formula & space group & theory & result \\
\hline
SbAlPAs & Cc & PBEsol & B0 45 GPa \\
RuGe2Al6 & P-62m & HSEsol & atomic volume 16.1 A^3/atom \\
AgZn2AlSe2S2 & Fmm2 & optB86b-vdW & energy of mixing ΔE_mix (reference states: AgZn2AlSe4 and AgZn2AlS4, both in space group I-42m) 7.845 meV/atom \\
LaGa2Sb & P4/mmm & MS-B86bl & calculated band gap 0.00 eV \\
MoPtS2Te2 & P3m1 & rVV10 & atomic volume 24.0 A^3/atom \\
TiPdCuAu & I-4m2 & HSE06 & ΔHf -0.43 eV per atom \\
MgAs4O8 & P-1 & r²SCAN+D3(BJ)-ATM & ΔHf -1.35 eV per atom \\
Eu3InO & Pm-3m & r²SCAN & ΔHf -1.55 eV per atom \\
SrPbNb2O8 & C2/m & HSE06+BSE & binding energy of the first direct exciton 1.255 eV; excitation energy of the lowest-lying bright excitonic state 3.527 eV; n_BSE(589 nm) 1.983 \\
Sc2TiO5 & Cmc21 & MACE-MPA-0 (machine-learned potential) & atomic volume 12.9 A^3/atom \\
RbKZnO2 & I4mm & r²SCAN & hole effective mass (harmonic mean over directions) 2.301 m₀ \\
Ag2Cu2TiTe4 & I-42m & PBE0 & atomic volume 27.1 A^3/atom \\